First-principles data

| compound | symmetry | theory | formation enthalpy [eV atom⁻¹] | expt. |
|---|---|---|---|---|
| Ca2Ni3Sn | R-3m | GGA-PBEsol | -0.30 | - |
| NiCuSb2 | P-3m1 | WC | -0.03 | - |
| Ba2SrGa2O6 | C2/m | SevenNet-0 (machine-learned potential) | -2.32 | - |
| AuCuIn2Te4 | I-42m | r²SCAN | -0.33 | - |
| La5LuIn2N2 | I4/mmm | r²SCAN | -1.04 | - |
| Y2GaAl | P4/mmm | LDA | -0.56 | - |
| PtBr2ClI | C2/m | r²SCAN+D3(BJ) | -0.54 | - |
| ilmenite-type MgGeO3 | R-3 | BLYP | -2.18 | MgGeO3 (phase not stated): formation enthalpy -1208.3 kJ/mol (298 K) |